Crystal & Symmetry & Method & Result \\
\hline
monoclinic Ca2Sc3Sb4 & P2_1/c, #14 & r2SCAN+rVV10 & states at the Fermi level per eV per atom of its element (Ca 3d) 0.28; states at the Fermi level per eV per atom of its element (Sc 3d) 0.97; states at the Fermi level per eV per atom of its element (Sb 5s) 0.004; states at the Fermi level per eV per atom of its element (Sb 5p) 0.050 \\
triclinic Rb8Au2HgO & P-1, #2 & r2SCAN & states at the Fermi level per eV per atom of its element (Au 5d) 0.010; states at the Fermi level per eV per atom of its element (Hg 5d) 0.001; states at the Fermi level per eV per atom of its element (O 2p) 0.079 \\
Ru2Si & Cm & r2SCAN & states at the Fermi level per eV per atom of its element (Ru 4d) 0.85; states at the Fermi level per eV per atom of its element (Si 3p) 0.11 \\
Sc8PdCu2 & C2/m & r2SCAN & states at the Fermi level per eV per atom of its element (Sc 3d) 0.64; states at the Fermi level per eV per atom of its element (Pd 4d) 0.23; states at the Fermi level per eV per atom of its element (Cu 3d) 0.061 \\
tetragonal Ca2PdCu3Ga4 & P-4m2, #115 & r2SCAN & states at the Fermi level per eV per atom of its element (Ca 3d) 0.42; states at the Fermi level per eV per atom of its element (Pd 4d) 0.25; states at the Fermi level per eV per atom of its element (Cu 3d) 0.11; states at the Fermi level per eV per atom of its element (Ga 4s) 0.045; states at the Fermi level per eV per atom of its element (Ga 4p) 0.56 \\
Sc2Co3 & Immm & r2SCAN & states at the Fermi level per eV per atom of its element (Sc 3d) 0.45; states at the Fermi level per eV per atom of its element (Co 3d) 0.51 \\
Ba4Cu & I4/m & r2SCAN & states at the Fermi level per eV per atom of its element (Ba 5d) 0.90; states at the Fermi level per eV per atom of its element (Cu 3d) 0.058 \\
tetragonal Ca2Au4AlSi3 & P-4m2, #115 & r2SCAN & states at the Fermi level per eV per atom of its element (Ca 3d) 0.32; states at the Fermi level per eV per atom of its element (Au 5d) 0.11; states at the Fermi level per eV per atom of its element (Al 3p) 0.35; states at the Fermi level per eV per atom of its element (Si 3p) 0.45 \\
PuHgInSb & Pmmm & r2SCAN+rVV10 & states at the Fermi level per eV per atom of its element (Pu 6d) 0.30; states at the Fermi level per eV per atom of its element (Pu 5f) 1.81; states at the Fermi level per eV per atom of its element (Hg 5d) 0.012; states at the Fermi level per eV per atom of its element (In 5s) 0.030; states at the Fermi level per eV per atom of its element (In 5p) 0.31; states at the Fermi level per eV per atom of its element (Sb 5s) 0.019 \\
LaSc2Zr & Pmmm & r2SCAN & states at the Fermi level per eV per atom of its element (La 5d) 0.84; states at the Fermi level per eV per atom of its element (La 4f) 0.099; states at the Fermi level per eV per atom of its element (Sc 3d) 0.81; states at the Fermi level per eV per atom of its element (Zr 4d) 1.14 \\
orthorhombic BaPd2Au10 & Fmmm, #69 & r2SCAN & states at the Fermi level per eV per atom of its element (Ba 5d) 0.25; states at the Fermi level per eV per atom of its element (Pd 4d) 0.34; states at the Fermi level per eV per atom of its element (Au 5d) 0.080 \\
TcAl12 & Im-3 & r2SCAN & states at the Fermi level per eV per atom of its element (Tc 4d) 0.34; states at the Fermi level per eV per atom of its element (Al 3p) 0.14 \\
orthorhombic NbRhP & Pnma, #62 & r2SCAN & states at the Fermi level per eV per atom of its element (Nb 4d) 0.98; states at the Fermi level per eV per atom of its element (Rh 4d) 0.54; states at the Fermi level per eV per atom of its element (P 3p) 0.16 \\
orthorhombic Sc6Ag5Sn & Immm, #71 & r2SCAN & states at the Fermi level per eV per atom of its element (Sc 3d) 1.01; states at the Fermi level per eV per atom of its element (Ag 4d) 0.071; states at the Fermi level per eV per atom of its element (Sn 5s) 0.018; states at the Fermi level per eV per atom of its element (Sn 5p) 0.24 \\
Fe3Co2 & I4/mmm & r2SCAN & states at the Fermi level per eV per atom of its element (Fe 3d) 0.33; states at the Fermi level per eV per atom of its element (Co 3d) 0.13 \\
rhombohedral LaNiAl4Ge2 & R-3m, #166 & r2SCAN & states at the Fermi level per eV per atom of its element (La 5d) 0.16; states at the Fermi level per eV per atom of its element (La 4f) 0.050; states at the Fermi level per eV per atom of its element (Ni 3d) 0.14; states at the Fermi level per eV per atom of its element (Al 3p) 0.13; states at the Fermi level per eV per atom of its element (Ge 4s) 0.005; states at the Fermi level per eV per atom of its element (Ge 4p) 0.17 \\